formula & symmetry & system & theory & remark & result \\
\hline
inverse spinel Zn$_2$SnO$_4$ & P4$_1$22, tetragonal & Bi$_{\mathrm{Zn}}$ defect, on the 4c site with 4 O neighbours at a mean 1.99 Å, in the growth that favours it most, with chemical potentials relative to the elements of 0 eV for Bi and -1.03 eV for Zn & r²SCAN with HSE06 band edges + a hydrogenic model with r²SCAN's band mass & not checked against measurements & formation energy (charge 0, Fermi level at VBM) 1.70 eV \\
short-circuited metal-insulator-metal stack (metal: Al(111), insulator: wurtzite Al$_{0.67}$Sc$_{0.33}$N(0001)) & - & 8 cation planes thick, ordered alloy with zigzag chains of the rarer cation, fcc Al strained to fit the film, abrupt single-domain model, with 1 N removed and 1 O added for each outermost cation at its top interface & r²SCAN+rVV10 & not checked against measurements; an electrode reconstructed; carriers spilled into the film in r2SCAN+rVV10, so barriers and fields reflect a pinned band edge, not the interface & up-minus-down polarization difference in n-type SBH, averaged over both electrodes -0.77 eV; voltage on the top electrode that equalizes the depths of the two ferroelectric wells, to first order -0.19 V \\
P21/c-Hf$_{0.5}$Zr$_{0.5}$O$_2$ & - & stress-free, one quasi-random Hf16Zr16O64 cell & LDA & not checked against measurements & total energy relative to the ferroelectric orthorhombic phase (Pca21) -44.2 meV per formula unit \\
the gas-phase dissociative ionization e⁻ + TaO(NH2) → TaO⁺ + NH2 + 2 e⁻ & - & - & B2GP-PLYP-D3(BJ)//ωB97X-D3(BJ) & not checked against measurements & thermochemical reaction threshold ΔE(0 K) 11.88 eV \\
gaseous BaBr & - & name: barium monobromide & ωB97M-V//ωB97X-D3(BJ) & not checked against measurements & ionization energy without geometry relaxation 4.88 eV; IP_ad 4.90 eV; EA (vertical) 0.98 eV; adiabatic electron affinity E$_{ea}$ 1.06 eV; anion vertical detachment energy 1.03 eV \\
the reaction Ru(C6H6)(chd)* → Ru(cyclo[CH2CHCHCHCHCH])(C6H6)* + H* on Ru(0001) precovered with 7.5 O per nm² & - & 1.59 nm² cell, chd: 1,3-cyclohexadiene & RPBE//rev-vdW-DF2 & - & change in apparent activation energy relative to the clean surface, both measured from the gas phase 0.47 eV \\
gaseous CoCl(AsH3) & - & name: (arsine)chlorocobalt & ωB97M-V//ωB97X-D3(BJ) & not checked against measurements & IP_ad 7.62 eV \\
hydroxylated m-HfO$_2$($\bar{1}$11) surface (OH coverage: 2.3 nm⁻² terminal, 2.3 nm⁻² bridging) & - & band of the Mo-Cl stretch of Cl bonded to Mo (mixed with the skeletal bend at Hf bonded to seven O; 2 modes per cell) at the reacting site after the step O-H* + MoO2Cl2 → O-MoO2Cl* + HCl, 1.3 nm² cell & rev-vdW-DF2 & the product may have lower forms & average length of the stretching bonds 2.274 Å \\
AlMe3 adsorbed on hydroxylated bixbyite In2O3(111), with 3.4 bridging OH per nm² & - & coverage 0.56 per nm², intact & r²SCAN+rVV10 & at best metastable, as a reacted form is lower in r2SCAN+rVV10 & shortest interfacial Al-O bond, adsorbate Al to substrate O 1.84 Å; largest Δd(Al-C) on adsorption 0.114 Å \\
reaction WO$_2$Cl$_2$* + H* → WO$_2$Cl* + HCl* on the W(110) surface & - & - & harmonic transition-state theory on rev-vdW-DF2 & this method missed its lab check on barriers; probably too high; no saddle, and the path may rise further & log10 k$_b$ (s⁻¹ per site, unit coverages) at 300 °C 9.9 \\
diamond cubic Si & Fd-3m & Ag on Si's site, charge -1, spin 1, about C3v symmetry, nucleus: Si with 3 Si at 2.32 to 2.35 Å and 1 Ag at 2.46 Å, 2.46 Å from the atom with the most spin, mean of 3 alike & HSE06 & the ground state is unsure; the isotropic part lacks core polarization & ²⁹Si principal hyperfine coupling constant (smallest in magnitude) -61.9 MHz; ²⁹Si A-tensor principal component of second-largest magnitude -62.0 MHz; largest-magnitude principal value of the ²⁹Si hyperfine tensor -114 MHz \\
a-Ta$_2$O$_5$ (4.7 OH/nm²) & - & reaction [C2H5O]* + MoCl5 → Cl* + [C2H5O]MoCl4 at a full inhibitor layer of ethanol (bound by EtOH + OH* → C2H5O* + H2O; 4.7 per nm²), 1.27 nm² cell, gas at 10 Pa & transition-state theory on r²SCAN+rVV10 & not checked against measurements; a higher saddle may lie on the way; from a constrained structure, not a true saddle; in the adsorbed product the ligand only bridges to the surface; one patch of a glass that a learned potential made; the products lie above the transition state; the slab has a lower form; the top may be a constrained point on the way into the layer; with estimated vibrations & log10(k_−1/s⁻¹) for the reverse step at 400 °C 5.7 \\
aqueous conversion of [Cu(C3H2O4)2(H2O)]³⁻ (T-shaped, singlet, ligand bound by 2 carboxyl O) to [Cu(C3H2O4)2(H2O)]³⁻ (tetrahedral, singlet, ligand bound by 3 carboxyl O) & - & ligand, in any protonation state: malonate & LC-ωPBE-D3(BJ)/SMD//B3LYP-D4 with no outer waters & not checked against measurements & standard Gibbs energy difference (products − reactants) at 25 °C 3.4 kJ/mol \\
monoclinic ZrO$_2$($\bar{1}$11), hydroxylated (4.5 bridging OH per nm²) & - & reaction O-H* + RuCp2 → O-Ru(C5H5)* + CpH (RuCp2 = bis(cyclopentadienyl)ruthenium), 1.33 nm² cell & r²SCAN+rVV10 & - & length of the new Ru-O bond in the product 1.88 Å \\
beta-Si$_3$N$_4$ & P6$_3$/m, hexagonal & Pd$_{\mathrm{Si}}$ defect, net spin 2 μB at charge -2 and 1 μB at charge -3 & HSE06 & one vibration describes it poorly; such values missed their lab check & Huang–Rhys S of the final charge state -2 after a vertical transition at the geometry of charge state -3 60; effective vibrational quantum ħΩ at charge -2 along the generalized coordinate Q between charge states -2 and -3 24 meV; Huang–Rhys S of the final charge state -3 after a vertical transition at the geometry of charge state -2 25; effective vibrational quantum ħΩ at charge -3 along the generalized coordinate Q between charge states -2 and -3 26 meV; luminescence band width at 0 K for capture of an electron by the defect with charge -2 0.40 eV; full width at half maximum of the emission band at 0 K for hole capture at charge -3 0.49 eV \\
gas-phase dissociation AlCl2(NHtBu) → AlCl(NHtBu) + Cl & - & - & PBE0-D3(BJ)//ωB97X-D3(BJ) & not checked against measurements & bond strength (BDE, 0 K) 4.92 eV \\